First-principles data

## Ni<sub>6</sub>MnO<sub>8</sub> in Cm, monoclinic
r2SCAN+U results
density: 6.19 g/cm³
energy above competing phases: 60 meV/atom

## Ac2MgSiO6 in P63mc
DFT-r2SCAN results
density: 8.31 g/cm³
energy above competing phases: 91 meV/atom
cohesive energy: 6.42 eV/atom